formula, system, theory, remark, "shortest Ru-Al distance (adsorbate Ru, surface Al) [Å]", "shortest O-Al distance (adsorbate O, surface Al) [Å]", "shortest C-Al distance (adsorbate C, surface Al) [Å]", maximum C-C bond length within the adsorbate [Å], longest C-O bond length in the adsorbate [Å], Ru–O bond length in the adsorbate [Å]
Ru(CH3C(O)CC(CH3)O)(acac)(CO)2 adsorbed on Al-terminated RuAl(100), acac: acetylacetonate, rev-vdW-DF2, a bond is so stretched that an adsorbate may be little more than its pieces, 2.51, 1.83, 2.12, 1.50, 1.37, 2.19